PBE-D3(BJ) run on CHA-type SiO2 at 290 K and 1 bar finished: framework energy relative to the quartz phase = 14.2 kJ/mol per T